First-principles data

compound, symmetry, system, theory, remark, ²⁹Si isotropic hf coupling (A_xx + A_yy + A_zz)/3 [MHz], anisotropic ²⁹Si hyperfine constant b (A∥ = a + 2b) [MHz]
diamond cubic Si, Fd-3m, "Sn on Si's site next to interstitial N, charge 0, spin 1/2, about Cs symmetry, nucleus: Si with 4 Si at 2.33 to 2.36 Å, 3.75 Å from the atom with the most spin, mean of 2 alike", PBEsol on HSE06 geometries, sensitive to the k-mesh; the isotropic part lacks core polarization, -14.0, -2.64
4H-SiC, -, "nearest-neighbor Oᵢ–F_C pair, 4H polytype, charge 0, spin 1/2, on the quasi-cubic site of C, about Cs symmetry, nucleus: Si with 4 C at 1.89 to 1.91 Å, 3.15 Å from the atom with the most spin", HSE06, probably depends on the cell's size; the isotropic part lacks core polarization, -106, -0.73
β-Si3N4, P63/m, "interstitial Fe, charge 0, spin 1, about S6 symmetry, nucleus: Si with 4 N at 1.73 to 1.74 Å, 5.76 Å from the atom with the most spin, mean of 6 alike", r2SCAN on HSE06 geometries, the isotropic part lacks core polarization, 0.54, -0.09